Q: What does PBEsol+SOC give for RbFeGaF6 in P312 (+1.2% shear strain between [0001] and [1-100])?
A: The net moment is 0.44 μB/atom.

Q: What does PBEsol give for Fe2Pd3Ni3 in Pmmm (-1% biaxial strain in the (001) plane)?
A: The net moment is 1.15 μB/atom.

Q: What does r2SCAN give for GdPd2Si2 in I4/mmm?
A: The net moment is 1.43 μB/atom.

Q: What does HSE06 give for Fe2PtAl3 in P4/mmm?
A: The net moment is 0.02 μB/atom.

Q: What does r2SCAN give for CoPt3Fe4 in C2/m?
A: The net moment is 1.88 μB/atom.

Task: estimate the LDA result for RuGaCl6 in R-3.
Answer: net moment 0.03 μB/atom

Q: What does v2-sregTM give for CoNi2Ge in P4/mmm (on the lattice of CoNi2Sn)?
A: The net moment is 0.32 μB/atom.

Task: estimate the BEEF-vdW result for MnPtCo3Ni3 in Amm2.
Answer: net moment 1.30 μB/atom